{"formula": "InF3 + SiHCl3 → In(SiCl3)F2 + HF (silylation, gas phase)", "xc": "transition-state theory with Eckart tunneling on PW6B95-D3(BJ)//ωB97X-D3(BJ)", "remark": "not checked against measurements", "log10 k_HPL at 100 °C (k in cm³/molecule/s)": -25.8, "log10 k_HPL at 200 °C (k in cm³/molecule/s)": -23.4, "log10 k_HPL at 300 °C (k in cm³/molecule/s)": -21.8, "log10 k_HPL at 400 °C (k in cm³/molecule/s)": -20.7}
{"formula": "MoClF5 + HCl → MoCl2F4 + HF (gas-phase protonolysis)", "xc": "transition-state theory with Eckart tunneling on r²SCAN-D4//ωB97X-D3(BJ)", "remark": "the same calculation in ωB97M-V missed its lab check on rates", "log10 k_HPL at 100 °C (k in cm³/molecule/s)": -24.8, "log10 k_HPL at 200 °C (k in cm³/molecule/s)": -22.3, "log10 k_HPL at 300 °C (k in cm³/molecule/s)": -20.7, "log10 k_HPL at 400 °C (k in cm³/molecule/s)": -19.6}
{"formula": "gas-phase metathesis of MoBr4 with SiH3N(CH3)2 to form Mo(N(CH3)2)Br3 and SiH3Br", "xc": "transition-state theory with Eckart tunneling on PW6B95-D3(BJ)//ωB97X-D3(BJ)", "remark": "not checked against measurements; a lower saddle may exist; overstated, as the saddle lies below the reactants", "log10 k_HPL at 100 °C (k in cm³/molecule/s)": -16.3, "log10 k_HPL at 200 °C (k in cm³/molecule/s)": -16.1, "log10 k_HPL at 300 °C (k in cm³/molecule/s)": -16.0, "log10 k_HPL at 400 °C (k in cm³/molecule/s)": -15.8}
{"formula": "Nb(CH3)3Cl2 + HI → Nb(CH3)2Cl2I + CH4 (gas-phase protonolysis)", "xc": "transition-state theory with Eckart tunneling on PW6B95-D3(BJ)//ωB97X-D3(BJ)", "remark": "the same calculation in ωB97M-V missed its lab check on rates", "log10 k_HPL at 100 °C (k in cm³/molecule/s)": -18.7, "log10 k_HPL at 200 °C (k in cm³/molecule/s)": -17.6, "log10 k_HPL at 300 °C (k in cm³/molecule/s)": -16.8, "log10 k_HPL at 400 °C (k in cm³/molecule/s)": -16.3}
{"formula": "metathesis reaction WO(C2H5)F3 + Zn(C2H5)2 → WO(C2H5)2F2 + Zn(C2H5)F in the gas phase", "xc": "transition-state theory with Eckart tunneling on PW6B95-D3(BJ)//ωB97X-D3(BJ)", "remark": "not checked against measurements; overstated, as the saddle lies below the reactants", "log10 k_HPL at 100 °C (k in cm³/molecule/s)": -15.5, "log10 k_HPL at 200 °C (k in cm³/molecule/s)": -15.7, "log10 k_HPL at 300 °C (k in cm³/molecule/s)": -15.8, "log10 k_HPL at 400 °C (k in cm³/molecule/s)": -15.8}
{"formula": "gas-phase protolysis Ni(Me-amd)2 + N2H4 → Ni(Me-amd)(NH2NH) + HMe-amd", "case": "HMe-amd: N,N'-dimethylacetamidine, Me-amd: N,N'-dimethylacetamidinate", "xc": "transition-state theory with Eckart tunneling on PBE0-D3(BJ)//ωB97X-D3(BJ)", "remark": "the same calculation in ωB97M-V missed its lab check on rates; overstated, as the saddle lies below the reactants", "log10 k_HPL at 100 °C (k in cm³/molecule/s)": -13.3, "log10 k_HPL at 200 °C (k in cm³/molecule/s)": -12.1, "log10 k_HPL at 300 °C (k in cm³/molecule/s)": -11.8, "log10 k_HPL at 400 °C (k in cm³/molecule/s)": -12.1}
{"formula": "gas-phase protolysis AlH(CH3CH(CH3)O)(CH3) + H2 → AlH2(CH3CH(CH3)O) + CH4", "xc": "transition-state theory with Eckart tunneling on CCSD(T)//ωB97X-D3(BJ)", "remark": "the same calculation in ωB97M-V missed its lab check on rates", "log10 k_HPL at 100 °C (k in cm³/molecule/s)": -31.0, "log10 k_HPL at 200 °C (k in cm³/molecule/s)": -27.1, "log10 k_HPL at 300 °C (k in cm³/molecule/s)": -24.5, "log10 k_HPL at 400 °C (k in cm³/molecule/s)": -22.6}
{"formula": "the gas-phase ligand exchange Ta(CH3)3Cl2 + GeH4 → TaH(CH3)2Cl2 + GeH3CH3", "xc": "transition-state theory with Eckart tunneling on PW6B95-D3(BJ)//ωB97X-D3(BJ)", "remark": "not checked against measurements", "log10 k_HPL at 100 °C (k in cm³/molecule/s)": -34.3, "log10 k_HPL at 200 °C (k in cm³/molecule/s)": -30.1, "log10 k_HPL at 300 °C (k in cm³/molecule/s)": -27.3, "log10 k_HPL at 400 °C (k in cm³/molecule/s)": -25.3}
{"formula": "gas-phase ligand exchange via proton transfer ReCl5 + (CH3)2NNH2 → Re(CH3N(CH3)NH)Cl4 + HCl", "xc": "transition-state theory with Eckart tunneling on PW6B95-D3(BJ)//ωB97X-D3(BJ)", "remark": "the same calculation in ωB97M-V missed its lab check on rates; overstated, as the saddle lies below the reactants; strong spin-orbit coupling is left out", "log10 k_HPL at 100 °C (k in cm³/molecule/s)": -9.5, "log10 k_HPL at 200 °C (k in cm³/molecule/s)": -9.8, "log10 k_HPL at 300 °C (k in cm³/molecule/s)": -10.6, "log10 k_HPL at 400 °C (k in cm³/molecule/s)": -11.2}
{"formula": "gas-phase oxidative addition of HBr to Rh(Me-amd)(CO)2 to give RhH(Me-amd)Br(CO)2", "case": "Me-amd: N,N'-dimethylacetamidinate", "xc": "transition-state theory with Eckart tunneling on PW6B95-D3(BJ)//ωB97X-D3(BJ)", "remark": "the same calculation in ωB97M-V missed its lab check on rates; may be far slower at low pressure", "log10 k_HPL at 100 °C (k in cm³/molecule/s)": -19.6, "log10 k_HPL at 200 °C (k in cm³/molecule/s)": -18.3, "log10 k_HPL at 300 °C (k in cm³/molecule/s)": -17.5, "log10 k_HPL at 400 °C (k in cm³/molecule/s)": -16.9}
{"formula": "vapor-phase conversion of Ru(CH2CHCHCH2)(CO)2 and N2O to RuO(CH2CHCHCH2)(CO)2 and N2 via oxygen transfer", "xc": "transition-state theory with Eckart tunneling on ωB97M-V//ωB97X-D3(BJ)", "remark": "this method missed its lab check on rates; a far lower saddle may exist", "log10 k_HPL at 100 °C (k in cm³/molecule/s)": -30.0, "log10 k_HPL at 200 °C (k in cm³/molecule/s)": -26.5, "log10 k_HPL at 300 °C (k in cm³/molecule/s)": -24.2, "log10 k_HPL at 400 °C (k in cm³/molecule/s)": -22.5}
{"formula": "metathesis reaction HfHF3 + SiH4 → HfH2F2 + SiH3F in the gas phase", "xc": "transition-state theory with Eckart tunneling on CCSD(T)//ωB97X-D3(BJ)", "remark": "not checked against measurements; its basis overbinds saddles with such heavy atoms, so the barrier is probably too low", "log10 k_HPL at 100 °C (k in cm³/molecule/s)": -27.5, "log10 k_HPL at 200 °C (k in cm³/molecule/s)": -24.5, "log10 k_HPL at 300 °C (k in cm³/molecule/s)": -22.5, "log10 k_HPL at 400 °C (k in cm³/molecule/s)": -21.1}
{"formula": "gas-phase abstraction from Ga(C2H5)3 by CH3 to form Ga(CH3CH)(C2H5)2 and CH4", "xc": "transition-state theory with Eckart tunneling on ωB97M-V//ωB97X-D3(BJ)", "log10 k_HPL at 100 °C (k in cm³/molecule/s)": -17.5, "log10 k_HPL at 200 °C (k in cm³/molecule/s)": -16.5, "log10 k_HPL at 300 °C (k in cm³/molecule/s)": -15.8, "log10 k_HPL at 400 °C (k in cm³/molecule/s)": -15.3}
{"formula": "the gas-phase silylation GaF3 + SiHCl3 → Ga(SiCl3)F2 + HF", "xc": "transition-state theory with Eckart tunneling on ωB97M-V//ωB97X-D3(BJ)", "remark": "not checked against measurements", "log10 k_HPL at 100 °C (k in cm³/molecule/s)": -32.4, "log10 k_HPL at 200 °C (k in cm³/molecule/s)": -28.6, "log10 k_HPL at 300 °C (k in cm³/molecule/s)": -26.1, "log10 k_HPL at 400 °C (k in cm³/molecule/s)": -24.3}
{"formula": "homogeneous gas reaction Ga(C2H5)3 + O → Ga(CH3CH)(C2H5)2 + OH (abstraction by O)", "xc": "transition-state theory with Eckart tunneling on PW6B95-D3(BJ)//ωB97X-D3(BJ)", "remark": "in ωB97M-V at 300 °C it's limited by collisions, so only an upper bound; overstated, as the saddle lies below the reactants; the pair may be trapped as a complex", "log10 k_HPL at 100 °C (k in cm³/molecule/s)": -9.2, "log10 k_HPL at 200 °C (k in cm³/molecule/s)": -9.2, "log10 k_HPL at 300 °C (k in cm³/molecule/s)": -9.1, "log10 k_HPL at 400 °C (k in cm³/molecule/s)": -9.1}
{"formula": "GeHF3 + HF → GeF4 + H2 (gas-phase protonolysis)", "xc": "transition-state theory with Eckart tunneling on ωB97M-V//ωB97X-D3(BJ)", "remark": "this method missed its lab check on rates", "log10 k_HPL at 100 °C (k in cm³/molecule/s)": -34.0, "log10 k_HPL at 200 °C (k in cm³/molecule/s)": -29.6, "log10 k_HPL at 300 °C (k in cm³/molecule/s)": -26.7, "log10 k_HPL at 400 °C (k in cm³/molecule/s)": -24.6}
{"formula": "the gas-phase protolysis Al(CH3)2I + HI → Al(CH3)I2 + CH4", "xc": "transition-state theory with Eckart tunneling on PBE0-D3(BJ)//ωB97X-D3(BJ)", "remark": "the same calculation in ωB97M-V missed its lab check on rates", "log10 k_HPL at 100 °C (k in cm³/molecule/s)": -13.7, "log10 k_HPL at 200 °C (k in cm³/molecule/s)": -13.6, "log10 k_HPL at 300 °C (k in cm³/molecule/s)": -13.5, "log10 k_HPL at 400 °C (k in cm³/molecule/s)": -13.4}
{"formula": "the gas-phase protolysis Nb(OH)F4 + H2O → Nb(OH)2F3 + HF", "xc": "transition-state theory with Eckart tunneling on CCSD(T)//ωB97X-D3(BJ)", "remark": "the same calculation in ωB97M-V missed its lab check on rates; its basis overbinds saddles with such heavy atoms, so the barrier is probably too low", "log10 k_HPL at 100 °C (k in cm³/molecule/s)": -14.9, "log10 k_HPL at 200 °C (k in cm³/molecule/s)": -14.7, "log10 k_HPL at 300 °C (k in cm³/molecule/s)": -14.5, "log10 k_HPL at 400 °C (k in cm³/molecule/s)": -14.3}
{"formula": "the gas-phase protolysis WBr4F + HF → WBr3F2 + HBr", "xc": "transition-state theory with Eckart tunneling on r²SCAN-D4//ωB97X-D3(BJ)", "remark": "the same calculation in ωB97M-V missed its lab check on rates; strong spin-orbit coupling is left out", "log10 k_HPL at 100 °C (k in cm³/molecule/s)": -12.8, "log10 k_HPL at 200 °C (k in cm³/molecule/s)": -12.8, "log10 k_HPL at 300 °C (k in cm³/molecule/s)": -12.8, "log10 k_HPL at 400 °C (k in cm³/molecule/s)": -12.8}
{"formula": "Sn(CH3)2Cl2 + HCl → Sn(CH3)Cl3 + CH4 (gas-phase protonolysis)", "xc": "transition-state theory with Eckart tunneling on PW6B95-D3(BJ)//ωB97X-D3(BJ)", "remark": "the same calculation in ωB97M-V missed its lab check on rates", "log10 k_HPL at 100 °C (k in cm³/molecule/s)": -29.1, "log10 k_HPL at 200 °C (k in cm³/molecule/s)": -25.8, "log10 k_HPL at 300 °C (k in cm³/molecule/s)": -23.6, "log10 k_HPL at 400 °C (k in cm³/molecule/s)": -22.0}
{"formula": "metathesis reaction AlH2F + SiH4 → AlH3 + SiH3F in the gas phase", "xc": "transition-state theory with Eckart tunneling on PW6B95-D3(BJ)//ωB97X-D3(BJ)", "remark": "not checked against measurements", "log10 k_HPL at 100 °C (k in cm³/molecule/s)": -19.8, "log10 k_HPL at 200 °C (k in cm³/molecule/s)": -18.3, "log10 k_HPL at 300 °C (k in cm³/molecule/s)": -17.2, "log10 k_HPL at 400 °C (k in cm³/molecule/s)": -16.5}
{"formula": "gas-phase abstraction Ru(EtCp)(dmpd) + F → Ru(cyclo[C(CHCH3)CHCHCHCH])(dmpd) + HF", "case": "dmpd: 2,4-dimethylpentadienyl", "xc": "transition-state theory with Eckart tunneling on PBE0-D3(BJ)//ωB97X-D3(BJ)", "remark": "not checked against measurements; in ωB97M-V at 300 °C it's limited by collisions, so only an upper bound; overstated, as the saddle lies below the reactants", "log10 k_HPL at 100 °C (k in cm³/molecule/s)": -9.3, "log10 k_HPL at 200 °C (k in cm³/molecule/s)": -9.2, "log10 k_HPL at 300 °C (k in cm³/molecule/s)": -9.2, "log10 k_HPL at 400 °C (k in cm³/molecule/s)": -9.2}
{"formula": "the gas-phase protolysis MoO2(CH3O)Br + CH3OH → MoO2(CH3O)2 + HBr", "xc": "transition-state theory with Eckart tunneling on PBE0-D3(BJ)//ωB97X-D3(BJ)", "remark": "the same calculation in ωB97M-V missed its lab check on rates", "log10 k_HPL at 100 °C (k in cm³/molecule/s)": -18.4, "log10 k_HPL at 200 °C (k in cm³/molecule/s)": -17.6, "log10 k_HPL at 300 °C (k in cm³/molecule/s)": -17.1, "log10 k_HPL at 400 °C (k in cm³/molecule/s)": -16.7}
{"formula": "gas-phase ligand exchange via proton transfer TaI5 + HN(CH3)2 → Ta(N(CH3)2)I4 + HI", "xc": "transition-state theory with Eckart tunneling on PW6B95-D3(BJ)//ωB97X-D3(BJ)", "remark": "the same calculation in ωB97M-V missed its lab check on rates; part of the path wasn't followed, so the barrier may be higher", "log10 k_HPL at 100 °C (k in cm³/molecule/s)": -18.4, "log10 k_HPL at 200 °C (k in cm³/molecule/s)": -17.8, "log10 k_HPL at 300 °C (k in cm³/molecule/s)": -17.3, "log10 k_HPL at 400 °C (k in cm³/molecule/s)": -17.0}